Simulation summary

r2SCAN gives C on As's site next to a vacancy of Al in zinc-blende AlAs (space group F-43m) (remark: C_As–v_Al can rearrange into a lower defect) a (-2/-1) defect level above the top of the valence band of 0.82 eV and a (-3/-2) defect level above the top of the valence band of 1.11 eV.
HSE06 gives the Co(Ge) defect in monoclinic Ag4HgGe2S7 (space group Cc) (Wyck. 4a, frac. coords. 0.35 0.33 0.78) a (-2/-1) defect level above the top of the valence band of 0.59 eV and a (-2/-1) defect level below the bottom of the conduction band of 1.03 eV.
HSE06 predicts that a vacancy of Si next to interstitial Li in alpha-quartz SiO2 (space group P3221) (remark: the atom fills the vacancy; v_Si–Li_i(-3) may not be converged) has a (-3/-2) defect level above the top of the valence band of 4.81 eV and a (-3/-2) defect level below the bottom of the conduction band of 2.97 eV.
r2SCAN with HSE06 band edges gives the C(O) defect in α-Ga2O3 a (+2/+3) defect level above the top of the valence band of 2.45 eV, a (+2/+3) defect level below the bottom of the conduction band of 2.17 eV, a (-2/-1) defect level above the top of the valence band of 3.99 eV and a (-2/-1) defect level below the bottom of the conduction band of 0.64 eV.